First-principles data

Calculations on MoO2Br2 adsorbed on bare (111) face of copper (simulation cell cross-section 0.88 nm²) with r2SCAN+rVV10 yield a nearest-neighbor distance from the molecule's Mo to surface Cu of 2.64 Å, a nearest-neighbor distance from the molecule's O to surface Cu of 2.05 Å, a nearest-neighbor distance from the molecule's Br to surface Cu of 2.60 Å, a max. Δd/d_0 of the molecule's Mo-Br bonds on adsorption of 15 % and a Bader charge of the adsorbate of -0.71 e.